Simulation summary

rev-vdW-DF2 gives the band of the Si-O stretch of OH bonded to Si (mixed with the motion of the slab's own bonds; the lower in wavenumber of 2 such; 2 modes per cell) at the reacting site before the step O-H* + O-HfBr3* → (O)2HfBr2* + HBr (earlier: HfBr4 binds at O-H and loses Br as HBr) on SiO2 (amorphous, surface OH: 4.1 nm⁻²) (1.5 nm² surface cell) (remark: such values missed their lab check in r2SCAN+rVV10; one small patch, and a learned potential made the glass) an intensity-weighted band center in the harmonic approximation of 945 cm^-1.